| Crystal | Symmetry | System | Method | Remark | Result |
|---|---|---|---|---|---|
| CaCdSi | Cmcm | - | AM05 | - | density of states within about 0.4 eV of the Fermi level 0.225 states/eV per atom |
| ReTiMo2Te8 | Pmm2 | - | PBEsol+SOC | - | density of states within about 0.4 eV of the Fermi level 0.586 states/eV per atom; largest spin moment on one atom 0.011 μB |
| Pt2Fe | C2/m, no. 12 | - | HSEsol | - | density of states within about 0.4 eV of the Fermi level 0.419 states/eV per atom; spin polarisation near the Fermi level -28.69 %; largest spin moment on one atom 3.509 μB |
| RhHf | P2_1/m, no. 11 | - | PBEsol | - | density of states within about 0.4 eV of the Fermi level 0.617 states/eV per atom; highest zone-centre vibration of the computed cell 199.9 cm⁻¹ |
| ordered Fe2As0.5P0.5 | Imma, no. 74 | - | PBEsol | not the ground state; doubtful: it relaxed to a cell whose proportions differ from the given one's by over 8% | density of states within about 0.4 eV of the Fermi level 1.017 states/eV per atom; spin polarisation near the Fermi level -46.59 %; shear modulus (Hill average) 58.72 GPa; Young's modulus (Hill average) 159.8 GPa; largest spin moment on one atom 1.847 μB; Poisson's ratio (Hill average) 0.360 |
| Nb6RhAu | Pm-3 | - | MS-PBEl | - | density of states within about 0.4 eV of the Fermi level 0.987 states/eV per atom; energy of mixing from Nb3Rh and Nb3Au in the Pm-3n structure -0.199 meV/atom |
| WTi2C2 | Cm, no. 8 | - | r2SCAN | - | density of states within about 0.4 eV of the Fermi level 0.275 states/eV per atom |
| Pt6SnPb5 | R32 | -2.25% biaxial strain in the (0001) plane | r2SCAN+SOC | - | density of states within about 0.4 eV of the Fermi level 0.435 states/eV per atom; energy relative to the unstrained cell 14.67 meV/atom; mean in-plane stress, positive in tension -4.838 GPa |
| IrNi2Co9 | P-62m, no. 189 | - | SOGGA11 | - | density of states within about 0.4 eV of the Fermi level 1.241 states/eV per atom; spin polarisation near the Fermi level -40.71 %; largest spin moment on one atom 1.697 μB; energy of mixing from Co3Ni and Co3Ir in the P-6m2 structure -13.59 meV/atom |
| AlGa2N2Sb | P3m1, no. 156 | - | WC | - | density of states within about 0.4 eV of the Fermi level 0.189 states/eV per atom |
| LaPt2Au | C2/m | - | BEEF-vdW | - | density of states within about 0.4 eV of the Fermi level 0.369 states/eV per atom |
| Sn3NiSr | Fmm2, no. 42 | - | HSEsol | - | density of states within about 0.4 eV of the Fermi level 0.287 states/eV per atom |
| Bi3SnGaZn | C2, no. 5 | - | v2-sregTM | - | density of states within about 0.4 eV of the Fermi level 0.172 states/eV per atom |
| PdNi3 | Fmmm, no. 69 | - | r2SCAN+rVV10 | - | density of states within about 0.4 eV of the Fermi level 1.174 states/eV per atom; spin polarisation near the Fermi level -76.04 %; largest spin moment on one atom 0.852 μB |
| ordered Hf0.25Zr0.75Se1.5Te0.5 | P3m1, no. 156 | +0.75% equibiaxial strain in (0001) | HSE06+D3(BJ) | - | density of states within about 0.4 eV of the Fermi level 0.138 states/eV per atom; energy relative to the unstrained cell 1.010 meV/atom; mean in-plane stress, positive in tension 0.893 GPa |
| Zr6In3CAs2 | Cm | - | HSE06 | - | density of states within about 0.4 eV of the Fermi level 0.373 states/eV per atom; energy of mixing from Zr2InAs and Zr2InC in the R3m structure 43.7 meV/atom |